Calculated properties

According to r²SCAN on r²SCAN+rVV10 geometries, a C atom (in CH3; bonded to 3 H, and to 3 W of the surface) of the adsorbed product of the step InMe3 → InMe2* + Me* on bare W(110) slab (adsorbed at a surface density of 0.88 × 10¹⁴ per cm²) (remark: the product may have lower forms) has a Q_Bader of C (ground state) of -0.66 e, a C Bader charge (core-hole state, incl. hole charge) of -1.32 e and a gain in QTAIM electron population of the adsorbate due to the core hole (exaggerates the charge transfer) of 0.67.
At the r²SCAN on r²SCAN+rVV10 geometries level, a C atom (bonded to 3 H and N; one of 3 alike) of intact adsorbed AlH3(NMe3) on bare Ru(0001) slab (adsorbed at a surface density of 0.99 × 10¹⁴ per cm²) (remark: the hole is probably overscreened in this small cell; a charge-transfer final state, so the main line may lie higher) shows a C Bader charge (core-hole state, incl. hole charge) of -0.83 e and a gain in QTAIM electron population of the adsorbate due to the core hole (exaggerates the charge transfer) of 0.56.
According to r²SCAN on r²SCAN+rVV10 geometries, a C atom (in C6H17N3Zr; bonded to 2 H, N and Zr) of the adsorbed product of the step O-Zr(NMe2)3* + O → O-Zr(NMe2)2(NMeCH2)* + OH (earlier: Zr(NMe2)4 binds at O-H and loses NMe2 as HNMe2) on OH-terminated α-cristobalite SiO2(101) bearing 4.9 single Si–OH groups per square nanometer (adsorbed at a surface density of 0.61 × 10¹⁴ per cm²) (remark: the product may have lower forms) has a Q_Bader of C (ground state) of 0.21 e and a C atomic spin moment (ground state) of 0.27 μB.
At the r²SCAN on r²SCAN+rVV10 geometries level, a C atom (bonded to 2 H, N and C; C-N 1.48 Å, C-C 1.52 Å; one of 3 alike) of intact adsorbed Hf(NEtMe)4 on bare TiN(100) (coverage 0.56 per nm²) shows a Q_Bader of C (ground state) of 0.33 e and an initial-state C 1s CLS range over like atoms (max − min) of 0.19 eV.
According to r²SCAN on r²SCAN+rVV10 geometries, a C atom (in C11H24HfN3; bonded to H, 2 C and Hf; one of 5 alike) of reacted HfCp(NMe2)3 (turned into C11H24HfN3 (with H from the slab, on Hf and O)) on monoclinic HfO2(001) hydroxylated to 7.6 bridged OH groups/nm² (adsorbed at a surface density of 0.95 × 10¹⁴ per cm²) (remark: other products may be lower) has a Q_Bader of C (ground state) of -0.17 e, a C Bader charge (core-hole state, incl. hole charge) of -1.29 e, a gain in QTAIM electron population of the adsorbate due to the core hole (exaggerates the charge transfer) of 0.17 and an initial-state C 1s CLS range over like atoms (max − min) of 0.12 eV.
According to r²SCAN on r²SCAN+rVV10 geometries, a C atom (bonded to 3 H and C) of intact adsorbed acetic acid on bare Cu(100) slab (adsorbed at a surface density of 0.99 × 10¹⁴ per cm²) has a Q_Bader of C (ground state) of 0.00 e.
According to r²SCAN on r²SCAN+rVV10 geometries, a C atom (in a molecule with no bond to the surface; bonded to 3 F and C; one of 2 alike) of intact adsorbed hexafluoroacetylacetone (enol) on amorphous Si3N4 with 4.3 NH2 and 4.3 NH per nm² (coverage 0.86 per nm²) (remark: one small patch, and a learned potential made the glass; the surface is metastable, as it has a lower form; at best metastable, as a reacted form is lower) has a Q_Bader of C (ground state) of 1.84 e and an initial-state C 1s CLS range over like atoms (max − min) of 0.19 eV.
At the DFT (r2SCAN) level, Rh incorporated on the Si sublattice in 4H-SiC (4H polytype, charge +1, on the Si site with 4 C at 1.89 to 1.90 Å, atom: C with 3 Si at 1.90 Å and 1 Rh at 1.97 Å, 2.0 Å from the defect) shows a QTAIM atomic charge of C in the ground state of -2.07 e and a defect-induced change in the Bader charge on carbon of 0.66 e.
According to r²SCAN on r²SCAN+rVV10 geometries, a C atom (bonded to 2 C and N) of intact adsorbed aniline on AlN(0001) with 75% F coverage relative to the top-layer Al sites (adsorbed at a surface density of 1.00 × 10¹⁴ per cm²) (remark: the slab has an unscreened polarization field; a bond of the surface opens) has a Q_Bader of C (ground state) of 0.15 e, a C Bader charge (core-hole state, incl. hole charge) of -0.86 e and a gain in QTAIM electron population of the adsorbate due to the core hole (exaggerates the charge transfer) of 0.23.
According to r²SCAN on r²SCAN+rVV10 geometries, a C atom (bonded to 3 H and C) of intact adsorbed EtCOOH on bare cubic TaN(100), distorted (coverage 0.65 per nm²) (remark: the thin slab distorts; the surface is metastable, as it has a lower form; at best metastable, as a reacted form is lower) has a Q_Bader of C (ground state) of 0.01 e, a C Bader charge (core-hole state, incl. hole charge) of -1.14 e and a gain in QTAIM electron population of the adsorbate due to the core hole (exaggerates the charge transfer) of 0.46.
At the r²SCAN on r²SCAN+rVV10 geometries level, a C atom (in a molecule with no bond to the surface; bonded to 3 H and Si; one of 3 alike) of intact adsorbed SiMe3(OEt) on hydroxylated alpha-phase Al2O3 (0001) with 15.3 × 10¹⁴ bridging OH groups per cm² (adsorbed at a surface density of 0.73 × 10¹⁴ per cm²) shows a Q_Bader of C (ground state) of -0.75 e, a C Bader charge (core-hole state, incl. hole charge) of -1.41 e, a gain in QTAIM electron population of the adsorbate due to the core hole (exaggerates the charge transfer) of 0.06 and an initial-state C 1s CLS range over like atoms (max − min) of 0.32 eV.
At the r²SCAN on r²SCAN+rVV10 geometries level, a C atom (bonded to 3 H and N; C-N 1.46 Å; one of 3 alike) of intact adsorbed Al(NMe2)3 on (2×2) phase of fcc-site O on Ir(111) at 1/4 ML coverage (adsorbed at a surface density of 0.98 × 10¹⁴ per cm²) shows a Q_Bader of C (ground state) of 0.38 e, a C Bader charge (core-hole state, incl. hole charge) of -0.74 e and a gain in QTAIM electron population of the adsorbate due to the core hole (exaggerates the charge transfer) of 0.61.
At the r²SCAN on r²SCAN+rVV10 geometries level, a C atom (bonded to 3 H and Al; one of 2 alike) of intact adsorbed AlMe3 on bare Ge(100) in the p(2×2) buckled-dimer reconstruction (adsorbed at a surface density of 0.78 × 10¹⁴ per cm²) (remark: at best metastable, as a reacted form is lower) shows a Q_Bader of C (ground state) of -0.78 e, a C Bader charge (core-hole state, incl. hole charge) of -1.42 e and a gain in QTAIM electron population of the adsorbate due to the core hole (exaggerates the charge transfer) of 0.24.
At the r²SCAN on r²SCAN+rVV10 geometries level, a C atom (in C4H10N; bonded to 2 H, N and C; one of 2 alike) of reacted SiH2(NEt2)2 (split into C4H12NSi (on Si) and C4H10N (on Si)) on bare Si(100), with buckled dimers (p(2×2)) (coverage 0.42 per nm²) (remark: other products may be lower) shows a Q_Bader of C (ground state) of 0.42 e, a C Bader charge (core-hole state, incl. hole charge) of -0.75 e, a gain in QTAIM electron population of the adsorbate due to the core hole (exaggerates the charge transfer) of 0.27 and an initial-state C 1s CLS range over like atoms (max − min) of 0.16 eV.
According to r²SCAN on r²SCAN+rVV10 geometries, a C atom (bonded to 2 H and 2 C; one of 2 alike) of intact adsorbed butanal on hydroxylated monoclinic ZrO2(-111), with 4.5 bridging OH per nm² (coverage 0.75 per nm²) (remark: a bond of the surface opens) has a Q_Bader of C (ground state) of 0.12 e, a C Bader charge (core-hole state, incl. hole charge) of -1.06 e and a gain in QTAIM electron population of the adsorbate due to the core hole (exaggerates the charge transfer) of 0.18.
At the r²SCAN on r²SCAN+rVV10 geometries level, a C atom (in CH3; bonded to 3 H, and to Al of the surface) of the adsorbed product of the step GaMe3 → GaMe2* + Me* on bare Al(111) (coverage 0.91 per nm²) (remark: the product may have lower forms) shows a Q_Bader of C (ground state) of -0.74 e, a C Bader charge (core-hole state, incl. hole charge) of -1.35 e and a gain in QTAIM electron population of the adsorbate due to the core hole (exaggerates the charge transfer) of 0.51.
At the r²SCAN on r²SCAN+rVV10 geometries level, a C atom (bonded to H and 2 C, and to Pd of the surface; one of 5 alike) of intact adsorbed aniline on bare Pd(111) slab (adsorbed at a surface density of 0.95 × 10¹⁴ per cm²) shows a Q_Bader of C (ground state) of -0.02 e, a C Bader charge (core-hole state, incl. hole charge) of -1.18 e, a gain in QTAIM electron population of the adsorbate due to the core hole (exaggerates the charge transfer) of 0.83 and an initial-state C 1s CLS range over like atoms (max − min) of 0.10 eV.
At the r²SCAN on r²SCAN+rVV10 geometries level, a C atom (in C9H21O3Ti; bonded to 3 H and C; one of 6 alike) of the adsorbed product of the step O-H* + Ti(OiPr)4 → O-Ti(OiPr)3* + iPrOH on hydroxylated wurtzite ZnO(10-10) bearing terminal OH, bridging OH and H2O at 3.0, 3.0 and 3.0 per nm² respectively (adsorbed at a surface density of 0.75 × 10¹⁴ per cm²) (remark: the product may have lower forms) shows a Q_Bader of C (ground state) of 0.03 e, a C Bader charge (core-hole state, incl. hole charge) of -1.09 e, a gain in QTAIM electron population of the adsorbate due to the core hole (exaggerates the charge transfer) of 0.13 and an initial-state C 1s CLS range over like atoms (max − min) of 0.24 eV.
According to DFT (r2SCAN), Re incorporated on the Mo sublattice paired with C incorporated on the S sublattice in 2H-MoS2 (2H polytype, at the measured lattice, charge +1, atom: C with 1 Re at 2.01 Å, 2 Mo at 2.01 Å and 1 S at 2.57 Å, part of the defect) has a QTAIM atomic charge of C in the ground state of -0.81 e.